DFT results

At the DFT (PBEsol) level, K at the Ba position (K_Ba) in orthorhombic BaMg₂Ga₆ (space group No. 71) (1 out of 4) shows a substitutional energy of 1.43 eV. At the DFT (r2SCAN) level, Pt at the Cu position (Pt_Cu) (4-fold site) in orthorhombic Ba₂MgCu₃Sb₄ (space group No. 21) (1 out of 9) shows a substitutional energy of -0.56 eV. At the hybrid DFT (HSE06) level, Ge at the As position (Ge_As) (site 2 of 3) in monoclinic In₅PAs₃Sb (space group No. 5) (1 out of 9) shows a substitutional energy of 1.66 eV. According to optB88-vdW, Si at the Al position (Si_Al) in cubic Y₃AlN (space group No. 221) (1 out of 8) (remark: doubtful: it includes the strain energy of another functional's geometry) has a substitutional energy of 0.04 eV.